Simulation summary

| crystal | space group | case | theory | remark | γ_surf [J m-2] | expt. |
|---|---|---|---|---|---|---|
| HfO2 | Pca21 | (100) surface, 5.2 Å film | optB86b-vdW | doubtful: it includes the strain energy of another functional's geometry | 1.60 | - |
| WNbGeSi3 | Amm2 | (010) facet, 6.9 Å thick film | DFT (PBEsol) | - | 2.26 | - |
| CsRbSe | P4/nmm | (100) surface, 11.5 Å film | PW91 | doubtful: it includes the strain energy of another functional's geometry | 0.24 | - |
| EuGe2-type SrGe2 | - | (11-20) facet, 6.2 Å thick film | RPBE+D3 | doubtful: it includes the strain energy of another functional's geometry | 0.69 | - |
| KAgBr2 | P-3m1 | (10-10) surface, 14.7 Å film | PBE+D3 | doubtful: it includes the strain energy of another functional's geometry | 0.25 | - |
| TiSiO4 | Cmmm | (100) surface, 6.3 Å film | PET-OMat-S (machine-learned potential) | - | 0.40 | - |
| SnCa2 | Pnma | (001) facet, 9.6 Å thick film | PET-OMAD-S (machine-learned potential) | - | 0.95 | - |
| SiGeO4 | Cmmm | (100) surface, 12.3 Å film | rigid-ion Morse (force field) | - | 1.97 | - |
| Ni2Co3Ir | P-3m1 | (10-10) facet, 4.4 Å thick film | PET-OMat-S (machine-learned potential) | - | 2.29 | - |
| wurtzite InAs | P63mc | (10-10) surface, 11.2 Å film | DFT (PBEsol) | - | 0.47 | InAs (F-43m): surface energy 0.43 J/m² (single crystal, (110) face, indentation) |
| TiCrC2 | R-3m | (11-20) surface, 8.8 Å film | DFT (LDA) | doubtful: it includes the strain energy of another functional's geometry | 3.30 | - |
| beta-TaNO | P2_1/c | (001) facet, 5.1 Å thick film | vdW-DF-cx | doubtful: it includes the strain energy of another functional's geometry | 1.89 | - |
| cuprite Cu2O | - | (111) facet, 12.1 Å thick film | DFT (r2SCAN) | - | 0.98 | - |
| B1 AgCl | - | (110) facet, 21.2 Å thick film | DFT (r2SCAN) | - | 0.41 | - |
| Al4ZnPd | I422 | (100) facet, 9.3 Å thick film | DFT (LDA) | doubtful: it includes the strain energy of another functional's geometry | 1.21 | - |
| Al2Ni | Immm | (001) facet, 12.0 Å thick film | DFT (PBE) | - | 1.59 | - |